First-principles data

Compound; Space group; System; Functional; Unit-cell parameter a [angstrom]; c lattice constant [angstrom]; Calculated density [g/cm3]; ⟨dNN⟩ [angstrom]; Distance from titanium to the closest atom in its first coordination shell [angstrom]; Longest center-to-vertex distance in the Ti coordination polyhedron [angstrom]
Zr2Ti2Ru3N7; R3m, No. 160; (0001) plane strained biaxially by -1%; r²SCAN; 3.155; 50.00; 7.852; 2.109; 2.015; 2.288